Simulation summary

Si$_{30}$B$_{8}$O$_{72}$ model of borosilicate glass with four B for every 15 Si, reaction Si-O + HF → Si-F + H-O of one molecule with one Si-O bond, at a typical Si–O–Si linkage of 124°, breaking bond 1.63 Å, target Si bonded to 4 O, leaving O to 2 Si / rev-vdW-DF2 on r2SCAN+rVV10 geometries (remark: barely checked against measurements; the glass is a bond-switching model; probably about 0.2 eV too low, to judge by coupled cluster on molecules; the highest of 2 saddles) / E$_{TS}$ (vs. free gas + empty glass): 0.93 eV / barrier to reaction from the molecule's energetically most favourable state beside the bond: 1.31 eV
non-crystalline SiO$_{2}$ with 4.1 surface OH groups per square nanometer, reaction O-[C3H9Si]* + MoCl5 → O-MoCl4* + [C3H9Si]Cl at a full inhibitor layer of (dimethylamino)trimethylsilane (bound by SiMe3(NMe2) + H* → SiC3H9* + C2H7N; 2.8 per nm²), surface cell area 1.45 nm² / HSE06-D3(BJ)//r2SCAN+rVV10 (remark: not checked against measurements; one patch of a glass that a learned potential made; the slab has a lower form) / ΔE$_{TS}$ (vs. separated reactants): 1.01 eV / E$_{a}$ from the adsorbed state: 1.74 eV / energy of the adsorbed products relative to the separated reactants: -0.31 eV / ΔE, separated reactants → separated products: 0.00 eV
non-crystalline Al$_{2}$O$_{3}$ with 7.2 surface OH groups per square nanometer, reaction CoCp(CO)2 → Co(C5H5)(CO)* + CO (CoCp(CO)2 = dicarbonyl(cyclopentadienyl)cobalt), surface cell area 1.11 nm² / r2SCAN+rVV10 (remark: this method missed its lab check on barriers; one patch of a glass that a learned potential made; the slab has a lower form) / ΔE$_{TS}$ (vs. separated reactants): 0.69 eV
clean W(110), reaction HfCp(NMe2)3 → C11H22HfN3* + H* (by C-H scission; HfCp(NMe2)3 = (cyclopentadienyl)tris(dimethylamido)hafnium) at a full inhibitor layer of 1-hexyne (bound by BuCCH → C6H9* + ½ H2; 5.4 per nm²), surface cell area 1.48 nm² / rev-vdW-DF2//r2SCAN+rVV10 (remark: not checked against measurements; from a constrained structure, not a true saddle) / ΔE$_{TS}$ (vs. separated reactants): 4.98 eV / E$_{a}$ from the adsorbed state: 5.51 eV / increase in TS energy caused by the inhibitor, relative to the uninhibited surface, each at its best site: 7.65 eV
bare Mo(110), reaction MoOCl4 → MoOCl3* + Cl* at a full inhibitor layer of butanal (bound by butanal → C4H7O* + ½ H2; 5.9 per nm²), less one molecule per cell,, 1.54 nm² cell / r2SCAN+rVV10 (remark: not checked against measurements; from a constrained structure, not a true saddle; the top may be a constrained point on the way into the layer) / ΔE$_{TS}$ (vs. separated reactants): -1.28 eV
non-crystalline TiO$_{2}$ with 4.1 surface OH groups per square nanometer, reaction O-H* + HfCl4 → O-HfCl3* + HCl at a full inhibitor layer of acetylacetone (enol) (bound by Hacac + OH* → C5H7O2* + H2O; 2.0 per nm²), surface cell area 1.46 nm² / ωB97M-V//r2SCAN+rVV10 (remark: not checked against measurements; one patch of a glass that a learned potential made) / ΔE$_{TS}$ (vs. separated reactants): -1.24 eV / E$_{a}$ from the adsorbed state: 0.87 eV / increase in TS energy caused by the inhibitor, relative to the uninhibited surface, each at its best site: 0.20 eV / energy of the adsorbed products relative to the separated reactants: -1.59 eV / ΔE, separated reactants → separated products: -1.19 eV
amorphous MoO$_{3}$ with 4.1 OH/nm² (model of the native oxide on Mo), reaction [C2H3O2]* + Ru(tmm)(CO)3 → [C2H3O2]Ru(tmm)(CO)2* + CO (Ru(tmm)(CO)3 = tricarbonyl(trimethylenemethane)ruthenium) at a full inhibitor layer of acetic acid (bound by AcOH + OH* → C2H3O2* + H2O; 4.1 per nm²), surface cell area 1.46 nm² / HSE06-D3(BJ)//r2SCAN+rVV10 (remark: not checked against measurements; a structure isn't fully relaxed; from a constrained structure, not a true saddle; one patch of a glass that a learned potential made; the reference layer relaxed to a lower form) / ΔE$_{TS}$ (vs. separated reactants): 1.58 eV / E$_{a}$ from the adsorbed state: 2.16 eV
non-crystalline Si$_{3}$N$_{4}$ with 4.3 surface NH$_{2}$ and 4.3 surface NH per square nanometer, reaction N-H* + Hf(NO3)4 → N-Hf(NO3)3* + HNO3 at a full inhibitor layer of acetylacetone (enol) (bound by Hacac + NH2* → C5H7O2* + NH3; 3.4 per nm²), surface cell area 1.16 nm² / ωB97M-V//r2SCAN+rVV10 (remark: not checked against measurements; from a constrained structure, not a true saddle; its edge-sharing tetrahedra may be unusually reactive; one patch of a glass that a learned potential made; the slab has a lower form) / ΔE$_{TS}$ (vs. separated reactants): 3.36 eV / E$_{a}$ from the adsorbed state: 4.97 eV / increase in TS energy caused by the inhibitor, relative to the uninhibited surface, each at its best site: 4.15 eV